* tetragonal Rb2SeBr4 (I4/mmm): DFT-PBEsol (remark: doubtful) direction-averaged hole mass mh (harmonic mean) 4.591 m_0